We ran r2SCAN+rVV10 with HSE06 band edges on a BeSe (110)/Bi$_{12}$GeO$_{20}$ (110) junction and found that its valence band discontinuity ΔE$_v$ (positive if higher in BeSe) is 1.73 eV and its conduction band discontinuity ΔE$_c$ (positive if higher in BeSe) is 1.70 eV.
We ran r2SCAN+rVV10 with HSE06 band edges on Ge (111) covered by NbAs (001) (remark: this method failed a lab check: a barrier's change between two metals on one substrate) and found that its electron Schottky barrier is 0.302 eV and its hole Schottky barrier is 0.369 eV.
We ran r²SCAN on Be2 Os1 Re3 Zr3 [P4$_3$22, tetragonal] and found that its epitaxial strain on diamond(001) (best symmetry-preserving lattice match) is 1.8 %, its smallest supercell area lattice-matched to diamond(001) within 2% is 25 Å², its misfit strain ε on the diamond(001) substrate (optimal simple match with symmetry preserved) is 1.8 % and its lattice-mismatch strain for the best simple fit to a diamond(001) substrate is 1.8 %.
When a SrSb$_2$O$_6$ (11$\bar{2}$0)/hexagonal MoS$_2$ (0001) junction is calculated with r2SCAN+rVV10 with HSE06 band edges, the valence band discontinuity ΔE$_v$ (positive if higher in SrSb$_2$O$_6$) is -2.90 eV and the conduction band discontinuity ΔE$_c$ (positive if higher in SrSb$_2$O$_6$) is 0.506 eV.
We ran r2SCAN+rVV10 with HSE06 band edges on ZnO (11$\bar{2}$0) covered by ScAs (100) (remark: this method failed a lab check: a barrier's change between two metals on one substrate) and found that its electron Schottky barrier is -0.0774 eV and its hole Schottky barrier is 2.60 eV.
When F-43m ZnSe(110) on Pnma LaGaO3(001), fit 2 is calculated with r2SCAN+rVV10 with HSE06 band edges, the valence band discontinuity ΔE$_v$ (positive if higher in ZnSe) is 2.47 eV and the conduction band discontinuity ΔE$_c$ (positive if higher in ZnSe) is -0.695 eV.
We ran r2SCAN+rVV10 on Be4 Pt1 Rh1 [F222, orthorhombic] (partner: Cu(111)) and found that its DFT (r2SCAN+rVV10) work of adhesion to the copper (111) surface is 3.91 J/m².
When LiCl (100) with a Co$_2$FeAl (100) overlayer is calculated with r2SCAN+rVV10, the shortest interatomic distance across the interface is 2.50 Å and the interface dipole Δ is 0.983 eV.